Computed values

Mo2C (Pbcn), Nb migration by the vacancy mechanism, on Mo's site, paired with a vacancy of Mo, axes a < c < b
functional: RPBE on r2SCAN geometries
remark: not checked against measurements
binding energy of the solute–vacancy pair (positive values mean binding): 0.02 eV

cubic zirconium(III) nitride (Fm-3m, No. 225), vacancy-mediated migration of Fe, N-site substitutional–vacancy pair, vacancy also on the N site
functional: PBEsol on r2SCAN geometries
remark: not checked against measurements
binding energy of the solute–vacancy pair (positive values mean binding): 0.01 eV

cubic OsAl (Pm-3m, No. 221), vacancy-mediated migration of Sn, Os-site substitutional–vacancy pair, vacancy also on the Os site
functional: DFT (r2SCAN)
remark: not checked against measurements
binding energy of the solute–vacancy pair (positive values mean binding): 0.27 eV

hexagonal niobium disilicide (P6₂22, No. 180), vacancy-mediated migration of Mn, Nb-site substitutional–vacancy pair, vacancy also on the Nb site
functional: optB86b-vdW on r2SCAN geometries
remark: not checked against measurements
binding energy of the solute–vacancy pair (positive values mean binding): 0.32 eV